Calculated properties

Zr3Bi2Te in Cmcm / r2SCAN meta-GGA / ε2 at 3 eV excluding the intraband (Drude) term: 15 / ε2 at 5 eV excluding the intraband (Drude) term: 13
BaAu3Sn in P4/nmm / r2SCAN meta-GGA / ε2 at 0.5 eV excluding the intraband (Drude) term: 27 / ε2 at 0.75 eV excluding the intraband (Drude) term: 24 / ε2 at 1 eV excluding the intraband (Drude) term: 27 / ε2 at 1.25 eV excluding the intraband (Drude) term: 21 / ε2 at 1.5 eV excluding the intraband (Drude) term: 19 / ε2 at 2 eV excluding the intraband (Drude) term: 12
ScCu8Au3 in P3m1 / r2SCAN meta-GGA / ε2 at 3 eV excluding the intraband (Drude) term: 12 / ε2 at 5 eV excluding the intraband (Drude) term: 5.5
SrLaY2Se4 in P2/m / r2SCAN+rVV10 / ε2 at 3 eV excluding the intraband (Drude) term: 0.84 / ε2 at 5 eV excluding the intraband (Drude) term: 6.4
Ca2PtGe3 in Fmmm / r2SCAN meta-GGA / ε2 at 3 eV excluding the intraband (Drude) term: 12 / ε2 at 5 eV excluding the intraband (Drude) term: 6.0
NiCu6Au in P4/mmm / r2SCAN meta-GGA / ε2 at 3 eV excluding the intraband (Drude) term: 8.3 / ε2 at 5 eV excluding the intraband (Drude) term: 5.9
Y5Rh2Ag in I4/mcm / r2SCAN meta-GGA / ε2 at 3 eV excluding the intraband (Drude) term: 12 / ε2 at 5 eV excluding the intraband (Drude) term: 4.7
MoFe3 in Fm-3m / r2SCAN meta-GGA / ε2 at 3 eV excluding the intraband (Drude) term: 28 / ε2 at 5 eV excluding the intraband (Drude) term: 9.4
YVMnSi2 in I-4m2 / r2SCAN meta-GGA / ε2 at 0.5 eV excluding the intraband (Drude) term: 27 / ε2 at 0.75 eV excluding the intraband (Drude) term: 24 / ε2 at 1 eV excluding the intraband (Drude) term: 21 / ε2 at 1.25 eV excluding the intraband (Drude) term: 22 / ε2 at 1.5 eV excluding the intraband (Drude) term: 21 / ε2 at 2 eV excluding the intraband (Drude) term: 22
Ti3Mn2In in P4/mmm / r2SCAN meta-GGA / ε2 at 0.5 eV excluding the intraband (Drude) term: 13 / ε2 at 0.75 eV excluding the intraband (Drude) term: 31 / ε2 at 1 eV excluding the intraband (Drude) term: 27 / ε2 at 1.25 eV excluding the intraband (Drude) term: 31 / ε2 at 1.5 eV excluding the intraband (Drude) term: 26 / ε2 at 2 eV excluding the intraband (Drude) term: 34
PaTc2Ga in P4/mmm / r2SCAN meta-GGA / ε2 at 3 eV excluding the intraband (Drude) term: 23 / ε2 at 5 eV excluding the intraband (Drude) term: 17
BaAu2 in I41/amd / r2SCAN meta-GGA / ε2 at 3 eV excluding the intraband (Drude) term: 5.4 / ε2 at 5 eV excluding the intraband (Drude) term: 4.9
ZrNbTc2 in P4/mmm / r2SCAN meta-GGA / ε2 at 0.5 eV excluding the intraband (Drude) term: 10 / ε2 at 0.75 eV excluding the intraband (Drude) term: 18 / ε2 at 1 eV excluding the intraband (Drude) term: 25 / ε2 at 1.25 eV excluding the intraband (Drude) term: 12 / ε2 at 1.5 eV excluding the intraband (Drude) term: 14 / ε2 at 2 eV excluding the intraband (Drude) term: 28
ordered Y3CTe0.5S1.5 in C2/m / r2SCAN meta-GGA / ε2 at 3 eV excluding the intraband (Drude) term: 5.5 / ε2 at 5 eV excluding the intraband (Drude) term: 7.2
Cu5P in Cmmm / r2SCAN meta-GGA / ε2 at 3 eV excluding the intraband (Drude) term: 11 / ε2 at 5 eV excluding the intraband (Drude) term: 6.8
Sc2RhZn3 in R-3m / r2SCAN meta-GGA / ε2 at 3 eV excluding the intraband (Drude) term: 13 / ε2 at 5 eV excluding the intraband (Drude) term: 7.5